Computed values

At the B2GP-PLYP-D3(BJ)//ωB97X-D3(BJ) level, gaseous Ru(CO)(PF3) (name: carbonyl(trifluorophosphine)ruthenium) (remark: not checked against measurements) shows an anion vertical detachment energy of 2.67 eV. According to B2GP-PLYP-D3(BJ)//ωB97X-D3(BJ), gaseous Cu(acac)(NCMe) (name: (acetonitrile)(acetylacetonato)copper) (remark: not checked against measurements; the ion is at best metastable) has an anion vertical detachment energy of 0.92 eV. According to ωB97M-V//ωB97X-D3(BJ), gaseous RuCl4 (name: ruthenium tetrachloride) (remark: not checked against measurements) has an anion vertical detachment energy of 5.01 eV. According to PBE0-D3(BJ)//ωB97X-D3(BJ), gaseous RhH2F (name: fluorodihydridorhodium) (remark: not checked against measurements) has an anion vertical detachment energy of 2.73 eV. At the CCSD(T)//ωB97X-D3(BJ) level, gaseous InH3(NMe3) (name: trihydrido(trimethylamine)indium) (remark: not checked against measurements; the ion is at best metastable) shows an anion vertical detachment energy (the anion is in loosely held pieces) of 1.30 eV. At the r2SCAN-D4//ωB97X-D3(BJ) level, gaseous RhH2Cl (name: chlorodihydridorhodium) (remark: not checked against measurements) shows an anion vertical detachment energy of 3.06 eV. According to PBE0-D3(BJ)//ωB97X-D3(BJ), gaseous Ni(N2) (name: (dinitrogen)nickel) (remark: not checked against measurements; an electronic state is unsure) has an anion vertical detachment energy (the anion is in loosely held pieces) of 1.03 eV. According to r2SCAN-D4//ωB97X-D3(BJ), gaseous W(PF3) (name: (trifluorophosphine)tungsten) (remark: not checked against measurements; a ground state's spin is unsure; lacks the spin-orbit correction) has an anion vertical detachment energy of 1.88 eV. According to r2SCAN-D4//ωB97X-D3(BJ), gaseous Mn(EtCp)2 (name: bis(ethylcyclopentadienyl)manganese) (remark: not checked against measurements) has an anion vertical detachment energy of 0.83 eV. At the ωB97M-V//ωB97X-D3(BJ) level, gaseous Si(iBu)F3 (name: trifluoro(isobutyl)silane) (remark: not checked against measurements; the ion is at best metastable) shows an anion vertical detachment energy of 1.59 eV. At the PBE0-D3(BJ)//ωB97X-D3(BJ) level, gaseous HfCl(OMe)3 (name: chlorotrimethoxohafnium) (remark: not checked against measurements; the ion is at best metastable) shows an anion vertical detachment energy of 1.70 eV. At the B2GP-PLYP-D3(BJ)//ωB97X-D3(BJ) level, gaseous CoF2Cl (name: chlorodifluorocobalt) (remark: not checked against measurements; not a one-electron transition, so may not be a spectrum's first strong band) shows an anion vertical detachment energy of 4.78 eV.